We ran HSE06 on r2SCAN geometries on an H atom (neighbours Zn at 1.63 Å (which has 3 O), Zn at 1.68 Å (4 O); nearest O at 2.56 and 2.79 Å) at an O vacancy holding one H (charge 0; as H on metal; the missing O was bonded to 2 In and 2 Zn; nearest metals Zn at 1.7 Å, Zn at 1.8 Å, Ga at 2.7 Å, In at 2.7 Å and Ga at 3.3 Å) in a-InGaZnO4 (cooling rate 270 K/ps) (remark: not checked against measurements; a learned potential made the glass; it may ionize in a larger cell; this form is never the stable one in HSE06) and found that its Fermi contact term of the ¹H hyperfine interaction is 7.3 MHz, its smallest-magnitude principal value of the ¹H hyperfine tensor is 6.4 MHz, its A_mid(¹H) (hyperfine principal value of intermediate magnitude) is 6.6 MHz and its principal value of A(¹H) with the largest magnitude is 8.9 MHz.